- Hf$_{2}$TaSe$_{4}$Te$_{2}$ (space group P3m1, no. 156), point defect As$_{\mathrm{Te}}$ (next to 3 Hf), substituted fraction x = 1/8: rVV10 electronic density of states near the Fermi level (within about 0.4 eV) 0.367 states/eV per atom
- LaCoC (space group P21/c), (010) surface, 9.3 Å film: DFT (r2SCAN) electronic density of states near the Fermi level (within about 0.2 eV) 0.419 states/eV per atom
- Sc5AlN6 (space group Cmmm), (010) surface, 13.2 Å film: DFT (r2SCAN) average nearest-neighbour interatomic distance 2.135 Å, separation of the film's two opposite outermost atomic planes 11.03 Å, minimum distance between any two atoms 2.014 Å
- YFe$_{4}$Sn$_{6}$ (0 0 1) (space group I-42m, no. 121), d$_{slab}$ = 4.7 Å: BEEF-vdW electronic density of states near the Fermi level (within about 0.2 eV) 0.900 states/eV per atom, spin polarisation near the Fermi level -12.52 %, highest spin moment of any atom 2.681 μB
- BaSr (10-10) (space group P-3m1, no. 164), d$_{slab}$ = 14.7 Å: MS0 E$_{vac}$ − E$_{F}$ 2.36 eV
- NbMo$_{3}$Co$_{4}$Si$_{4}$ (space group Pm, no. 6): DFT-PBEsol mean atomic volume 12.4 Å3/atom
- BaSrCdAs$_{2}$ (0 1 0) (space group Cmc2$_{1}$, no. 36), d$_{slab}$ = 8.7 Å: r2SCAN+D4 ionization potential (IP) 2.68 eV
- NbW$_{2}$Mo$_{4}$ (1 1 0) (space group I4mm, no. 107), d$_{slab}$ = 11.1 Å: N12 (remark: doubtful) electronic density of states near the Fermi level (within about 0.2 eV) 0.753 states/eV per atom
- Sr$_{3}$LaPd$_{4}$ (space group P4/mmm, no. 123), point defect V$_{\mathrm{La}}^{0}$, relative to the pure elements, supercell of 32 atoms: DFT-PBEsol (remark: doubtful) E$_{form}$ 2.90 eV
- ScPd$_{4}$As$_{2}$ (0 0 1) (space group P4$_{2}$/mnm, no. 136), d$_{slab}$ = 4.0 Å: DFT (LDA) E$_{vac}$ − E$_{F}$ 4.91 eV
- La2PdSi3 (space group Fmmm), neutral Pd vacancy, 24-atom cell, from the pure elements: DFT (r2SCAN) E$_{form}$ 2.29 eV
- Mg$_{2}$Zn$_{2}$Se$_{3}$Te (space group Cm, no. 8), point defect V$_{\mathrm{Te}}^{0}$, relative to the pure elements, supercell of 32 atoms: DFT (r2SCAN) E$_{form}$ 3.40 eV
- Al5PSb4 (space group I-4), (100) surface, 14.2 Å film: SevenNet-0 (machine-learned potential) γ$_{surf}$ 0.71 J/m²
- Ba$_{4}$B$_{2}$N$_{4}$O (space group Cmce, no. 64), point defect Ga$_{\mathrm{B}}$, substituted fraction x = 1/8: SevenNet-0 (machine-learned potential) (remark: doubtful: the cell isn't fully relaxed) substitutional energy 3.35 eV
- Ti$_{2}$V$_{2}$AlN$_{3}$ (space group P6$_{3}$/mmc, no. 194), point defect O$_{\mathrm{N}}$ (next to 6 Ti), doped with 16.7% oxygen: hybrid DFT (HSE06) electronic density of states near the Fermi level (within about 0.4 eV) 0.359 states/eV per atom
- BaScCuSe$_{3}$ (space group P2$_{1}$/m, no. 11), point defect Br$_{\mathrm{Se}}$ (next to 1 Cu and 2 Sc), substituted fraction x = 1/12: HISS (remark: doubtful) total magnetic moment per cell 0.500 μB, highest spin moment of any atom 0.111 μB